DFT results

finite-field PBEsol gives those unreacted O-H bonds that were held in place (2 per cell) around the step Hf-O-H* + AlMe3 → Hf-O-AlMe2* + CH4 (earlier: HfCl4 binds at O-H and loses Cl as HCl, then H2O replaces the grafted group's Cl with OH, releasing HCl (three times)) on α-cristobalite SiO2(101) slab bearing 4.9 single silanols (≡Si-OH) per square nanometer of surface (1.6 nm² surface cell) (remark: not checked against measurements; each bond is taken as a local mode) a total stretching-mode intensity I_IR before the reaction step (surface-normal field) of 15 km/mol.
finite-field PBEsol predicts that those unreacted O-H bonds that were held in place (4 per cell) around the step O-H* + GaEt3 → O-GaEt2* + C2H6 on hydroxylated monoclinic HfO2(-111) with terminal and bridging OH densities of 2.3 and 2.3 nm⁻² respectively (1.3 nm² surface cell) (remark: not checked against measurements; the product may have lower forms; each bond is taken as a local mode) has a total IR int. of their str. modes (after step, out-of-plane E-field) of 73 km/mol.
finite-field PBEsol predicts that those unreacted O-H bonds that were held in place (1 per cell) around the step O-H* + HfCl4 → O-HfCl3* + HCl on 4H-SiC(0001), with one OH on each top Si atom (1.0 nm² cell) (remark: not checked against measurements; an idealized termination; the product may have lower forms; each bond is taken as a local mode) has a total IR int. of their str. modes (after step, out-of-plane E-field) of 4 km/mol.
finite-field PBEsol gives those unreacted Si-H bonds that were held in place (3 per cell) around the step Si-H* + Hf(NEtMe)4 → Si-Hf(NEtMe)3* + HNEtMe on H:Si0.5Ge0.5(100)-2×1 with both atoms of every dimer singly H-terminated (1.2 nm² surface cell) (remark: not checked against measurements; one random arrangement of the alloy; each bond is taken as a local mode) a total stretching-mode intensity I_IR before the reaction step (surface-normal field) of 39 km/mol.
finite-field PBEsol gives those unreacted Si-H bonds that were held in place (6 per cell) around the step SnCl4(g) → SnCl3* + Cl* (at two bonded surface atoms (bare Si and bare Si)) on otherwise H-covered Si(110) (1.3 nm² cell) (remark: not checked against measurements; each bond is taken as a local mode) a total stretching-mode intensity I_IR before the reaction step (surface-normal field) of 42 km/mol.